Simulation summary

Pt2ZrLi in #225
functional: DFT-r2SCAN
density ρ: 12.46 g/cm³
energy relative to competing phases: 44 meV per atom
cohesive energy per atom: 5.60 eV atom⁻¹
DOS at the Fermi level: 0.46 per eV per atom